Calculated properties

Compound	Symmetry	System	Functional	Electron work function [eV]
NbNiGe	Pnma	(210) surface, no spin	r2SCAN meta-GGA	4.6
(101)-oriented LuMn2Al4 surface	I4/mmm, no. 139	-	r2SCAN meta-GGA	3.5